DFT (PBEsol) gives Ru3Ni7 intermetallic [C2/m] (in the Fe3Ni7 lattice) a density of states within about 0.2 eV of the Fermi energy of 1.572 states/eV per atom.